Calculated properties

Crystal & Space group & Theory & Maximum atomic magnetic moment μ$_{max}$ [μB] & Saturation magnetisation μ_0M_s [T] & Absolute spin polarisation at the Fermi level [%] & Energy advantage of parallel spin alignment over the best alternative arrangement [meV per magnetic atom] \\
\hline
Ni$_3$Sc & #115 & r2SCAN & 0.57 & 0.15 & 42 & 9 \\